## SiO2(101) (α-cristobalite, single SiOH: 4.9 nm⁻²), Al atom (in CH4AlO; bonded to O and C, and to 2 O of the surface) of the adsorbed product of the step O-AlMe2* + H2O → O-AlMe(OH)* + CH4 (earlier: AlMe3 monomer binds at O-H and loses Me as CH4), at a coverage of 0.61/nm²
HSE06 ΔSCF on r²SCAN+rVV10 geometries results
remark: not checked against measurements; the product may have lower forms
binding-energy shift ΔEB of the Al 2p3/2 level relative to Al with 3 C neighbors in gaseous Me3Al: 0.33 eV

## bare NiAl(110) surface, surface Al atom (bonded to 6 Ni and 2 Al, and to F of the adsorbate; 0.2 Å above the adsorbate-free surface's top heavy atom; one of 2 alike) beside intact adsorbed SiF4, at a coverage of 1.08/nm²
PBEsol ΔSCF on r²SCAN+rVV10 geometries results
remark: its lab check passed, but had no case like this; partly dissociated, with a bond stretched by over 18%
ΔBE(Al 2p3/2) vs. the substrate peak: 0.59 eV

## amorphous Al2O3 with 7.2 OH per nm², surface Al atom (bonded to 4 O, and to Br of the adsorbate; 1.4 Å below the adsorbate-free surface's top heavy atom) beside reacted SiBr4 (split into Br3HOSi (with OH from the slab, with no bond to the surface) and Br (on Al)), coverage 0.90 per nm²
r²SCAN ΔSCF on r²SCAN+rVV10 geometries results
remark: its lab check passed, but had no case like this; one small patch, and a learned potential made the glass; the surface is metastable, as it has a lower form; other products may be lower
ΔBE(Al 2p3/2) vs. the substrate peak: 0.53 eV
initial-state contribution to the Al 2p3/2 core-level shift relative to the substrate peak: 0.52 eV
final-state component of the Al 2p3/2 CLS (referenced to the substrate line): 0.01 eV

## bare RuAl(110) surface, Al atom (in CH3AlCl; bonded to C and Cl, and to 2 Ru of the surface) of reacted AlMeCl2 (split into CH3AlCl (on Ru) and Cl (on Al and Ru)), at a coverage of 1.00/nm²
RPBE ΔSCF on r²SCAN+rVV10 geometries results
remark: not checked against measurements; other products may be lower
core-level Al 2p3/2 binding-energy shift (relative to Al bonded to C and 2 Cl in gaseous AlMeCl2, after adding the adsorbate-free surface's work function): -3.90 eV

## adsorbate-free Ir(111), Al atom (in AlCl2; bonded to 2 Cl, and to 3 Ir of the surface) of the adsorbed product of the step AlCl3 → AlCl2* + Cl*, at a coverage of 0.98/nm²
r²SCAN ΔSCF on r²SCAN+rVV10 geometries results
remark: not checked against measurements; the product may have lower forms
EB(Al 2p3/2) + Φ(adsorbate-free surface) − EB(Al 2p3/2 of Al bonded to 3 Cl in gas-phase AlCl3): -4.01 eV
initial-state Al 2p3/2 CLS vs Al bonded to 3 Cl in AlCl3(g), after adding Φ of the adsorbate-free surface: -0.89 eV
core-hole screening part of ΔEB(Al 2p3/2) relative to Al coordinated by 3 Cl in AlCl3(g), with the adsorbate-free work function Φ added: -3.12 eV

## AlN(10-10), with one F on each top Al and one H on each top N, surface Al atom (bonded to 4 N; 2.4 Å below the surface's top heavy atom; one of 6 alike)
PBEsol ΔSCF on r²SCAN+rVV10 geometries results
remark: its lab check passed, but had no case like this
ΔBE(Al 2p3/2) vs. the substrate peak: 0.21 eV

## Si(100)-(2×1), with one F on each dimer atom, Al atom (in AlCl2; bonded to 2 Cl, and to 2 F of the surface) of reacted AlCl3 (split into AlCl2F (with F from the slab, on F) and Cl (on Si)), coverage 0.85 per nm²
r²SCAN ΔSCF on r²SCAN+rVV10 geometries results
remark: not checked against measurements; other products may be lower
Al 2p3/2 binding energy shift relative to Al bonded to 3 Cl in gas-phase AlCl3: -1.20 eV
initial-state component of the Al 2p3/2 binding energy shift with respect to Al coordinated by 3 Cl atoms in gaseous AlCl3: 0.14 eV
screening contribution to the Al 2p3/2 binding energy shift with respect to Al bound to 3 Cl atoms in gaseous AlCl3: -1.34 eV

## gaseous trimethoxoaluminium (Al(OMe)3), Al atom (bonded to 3 O), isolated gas-phase molecule
PBEsol ΔSCF on r²SCAN+rVV10 geometries results
remark: its lab check passed, but lacked some of these elements
Al 2p3/2 binding energy shift relative to Al bonded to 3 Cl in gas-phase AlCl3: -2.29 eV